Simulation summary

| crystal | symmetry | system | method | remark | result |
|---|---|---|---|---|---|
| hydroxylated α-Al2O3(0001) surface with 15.3 bridging OH groups per nm² | - | band of the skeletal bend at C bonded to three C and Ru (the higher in wavenumber of 2 such; one mode per cell) at the reacting site after the step Ru(dmbd)(CO)3 → Ru(dmbd)(CO)2* + CO (dmbd = 2,3-dimethylbutadiene), 1.4 nm² cell | r2SCAN+rVV10 | not checked against measurements; the product may have lower forms | out-of-plane IR intensity per cell 0.1 km/mol |
| silicon (100) surface in the 2×1 reconstruction with one fluorine atom bonded to each dimer atom | - | surface F atom (bonded to Sn of the adsorbate; 0.4 Å above the adsorbate-free surface's top heavy atom) beside reacted Sn(NMe2)4 (split into C6H18FN3Sn (with F from the slab, with no bond to the surface) and C2H6N (on Si)), coverage 0.85 per nm² | HSE06 ΔSCF on r2SCAN+rVV10 geometries | its lab check passed, but had no case like this; other products may be lower | F 1s core ionization energy (relative to the vacuum level of the surface with no adsorbate, calibrated using one experimental peak) 689.98 eV |
| OH-terminated α-cristobalite SiO2(101) with 4.9 single Si-OH groups per nm² | - | band of the bend of CH bonded to two C and Hf (mixed with the C-C stretch of CH bonded to two C and Hf; the 4th highest in wavenumber of 6 such; 4 modes per cell) at the reacting site after the step O-H* + HfCp2Cl2 → O-Hf(C5H5)2Cl* + HCl, 1.6 nm² cell | r2SCAN+rVV10 | such values missed their lab check in r2SCAN+rVV10; the product may have lower forms | harmonic vibrational frequency (intensity-weighted average) 1036 cm⁻¹; harmonic frequency of the deuterated isotopologue (D replacing H) 788 cm⁻¹ |
| reaction Sc(MeCp)3* → Sc(MeCp)2* + (MeCp)* on Al/Sc-terminated Al3Sc(111) precovered with 2.0 (MeCp) per nm² | - | 2.03 nm² cell | harmonic transition-state theory on r2SCAN+rVV10//rev-vdW-DF2 | the same calculation in rev-vdW-DF2 missed its lab check on clean surfaces' barriers; the surface itself rearranges; the barrier may be too high, as the path starts above the reactants' lowest state; the layer rearranges into a higher form than its reference, and a lower one may exist; no saddle, and the path may rise further; may be too fast, as any rise to the separated fragments isn't counted | log10 k_f(200 °C) in s⁻¹ 7.1; log10 k_f(300 °C) in s⁻¹ 8.0; log10 k_f(400 °C) in s⁻¹ 8.6 |
| *MoBr4 + *H → *MoBr3 + *HBr over Mo/N-terminated β-phase Mo2N(001) | - | - | harmonic transition-state theory on r2SCAN+rVV10//rev-vdW-DF2 | the same calculation in rev-vdW-DF2 missed its lab check on barriers; may include the slab's own magnetism; the program warned about an electronic state; close to its periodic image, so may depend on the cell's size; a much lower path may exist; the path's real top is probably higher; probably too high; only an estimate, as no saddle converged; a reactant or product has no intact minimum | log10 of the site-normalized forward rate constant in s⁻¹ at unit coverages, 200 °C -18.5; log10 of the site-normalized forward rate constant in s⁻¹ at unit coverages, 300 °C -12.6; log10 of the site-normalized forward rate constant in s⁻¹ at unit coverages, 400 °C -8.5 |
| pristine Cu2O (111) facet | - | F atom (in C2F3O2; bonded to C; one of 3 alike) of reacted CF3COOH (split into C2F3O2 (on Cu) and H (on O)), coverage 0.81 per nm² | r2SCAN ΔSCF on r2SCAN+rVV10 geometries | not checked against measurements; another termination may be more stable; the surface is metastable, as it has a lower form; includes a rearrangement of the slab; other products may be lower; less sure, as electrons probably drifted into a level that the hole pulls down | F 1s binding energy shift relative to F bonded to C in gas-phase CF3COOH -1.74 eV; F 1s core-level shift minus its initial-state part, relative to F bonded to C in gas-phase CF3COOH -1.15 eV |
| Ge-centred dangling bond with Si₂Ge back-bonds near the SiO2/Si0.25Ge0.75(001) interface with Si0.25Ge0.75 at its own relaxed lattice constant | - | 0.9 Å into the Si0.25Ge0.75 from interface 1, total charge 0, reaction: Ge• + H2O → Ge-OH + H | HSE06 + transition-state theory with a kT/h prefactor | one path at one site in one model; the released atom ends up bonded, not free; the products have a lower arrangement; not checked against measurements | base-10 logarithm of the reverse rate constant (s⁻¹) including zero-point energy at 125 °C 8.3; base-10 logarithm of the reverse rate constant (s⁻¹) including zero-point energy at 400 °C 10.4 |
| reaction AlH(CH3)2 + CH3C(O)OH → AlH(CH3C(O)O)(CH3) + CH4 in the gas phase | - | - | transition-state theory with Eckart tunneling on ωB97M-V//ωB97X-D3(BJ) | this method missed its lab check on rates; in ωB97M-V at 300 °C it's limited by collisions, so only an upper bound; overstated, as the saddle lies below the reactants | log10 of the reaction efficiency k/k_coll at 100 °C in the high-pressure limit 0.0; log10 of the reaction efficiency k/k_coll at 200 °C in the high-pressure limit 0.0; log10 of the reaction efficiency k/k_coll at 300 °C in the high-pressure limit 0.0; log10 of the reaction efficiency k/k_coll at 400 °C in the high-pressure limit -0.3 |
| uncovered (111) face of iridium | - | band of the up-and-down vibration of H bonded to three Ir (one mode per cell) at the reacting site after the step SiHMe3 → SiMe3* + H*, 1.0 nm² cell | r2SCAN+rVV10 | not checked against measurements; the product may have lower forms | out-of-plane IR intensity per cell 0.0 km/mol |
| ordered Mg0.75Cd0.25Te | P-43m | Ti on the Mg site, an ordered alloy | DD-RSH-CAM | this method missed its lab check | maximum stable charge state 1 e; lowest stable charge state 0.00 e |
| amorphous In-Ga-Zn oxide (In:Ga:Zn = 10:1:1) | - | Ga atom (neighbours O at 1.83, 1.85 and 1.87 Å; H at 1.64 Å; nearest metal Ga at 2.98 Å; 1.64 Å from the defect) at an O vacancy holding two H (charge +2; as one H on metal and a hydroxyl; the missing O was bonded to 2 Ga and 1 Zn; nearest metals Ga at 1.8 Å, Zn at 1.9 Å, Ga at 2.8 Å, Ga at 3.2 Å and In at 3.5 Å) | r2SCAN | such values missed their lab check; a learned potential made the glass | ⁷¹Ga C_Q -8.0 MHz; asymmetry η_Q of the quadrupole coupling tensor 0.54 |
| NbC | Fm-3m | Ga diffusion via vacancies, on Nb's site, paired with a vacancy of Nb | r2SCAN | - | Bader atomic charge of gallium in the transition-state configuration 1.24 e; Ga magnetic moment at the saddle point 0 μB; saddle-point relaxation volume 4.5 Å3; shortest Ga–C separation in the transition-state geometry 2.00 Å; shortest Ga–Nb separation in the transition-state geometry 2.58 Å |
| S on O's site near the interface of amorphous Al2O3 on monolayer MoS2 | - | 3.6 Å into the amorphous Al2O3 from interface 1, at a site bonded to 3 Al | HISS | one site in one model; a metastable level in HSE06; not converged with the cell's size; the same calculation in HSE06 missed its lab check | +1/0 transition energy above the valence-band top of single-layer MoS2 0.60 eV |
| Ni(CH2CHCH2)2* → Ni(CH2CHCH2)* + CH2CHCH2* on Ni-terminated δ-Ni2Si(100) (lattice parameters b < a < c) | - | - | r2SCAN+rVV10//rev-vdW-DF2 | the same calculation in rev-vdW-DF2 missed its lab check | barrier height from the adsorbed reactant to the transition state 0.33 eV |
| GaSb | F-43m | recoiling Sb atom, bonded to 4 Ga, 144-atom cell at 0 K, kicked along [0.75 0.4 1], 54° from pointing at a bonded neighbour, on a line that passes 1.4 Å from the Sb atom 4.1 Å ahead | r2SCAN molecular dynamics | not checked against measurements | E_d (any lasting lattice damage) 12.5 eV; TDE for Frenkel pair production (PKA or any other atom) 13.7 eV |
| SiO2 film on (11-20)-oriented 4H-SiC | - | O atom (bonded to 2 Si at 1.58 to 1.59 Å with an angle of 161°; 4.7 Å from the defect's centre; 4.9 Å into the amorphous SiO2 from the interface) at an O vacancy (charge 0; 2.0 Å into the amorphous SiO2 from the interface) in a stack | HSE06 ΔSCF | atoms' shifts narrowly missed their lab check; one small model of the interface | O 1s chemical shift from the average binding energy in the bulk-like region of the amorphous SiO2 in the absence of the defect -0.04 eV |